## an O vacancy near the interface of amorphous ZrO2 on amorphous Al2O3, 1.9 Å into the amorphous Al2O3 from interface 1, at a site bonded to 3 Al
HISS results
remark: one site in one model; a metastable level in HSE06; includes a wider rearrangement of the stack; not converged with the cell's size; the same calculation in HSE06 missed its lab check
transition level above valence band of amorphous ZrO2 (+1/0): 3.60 eV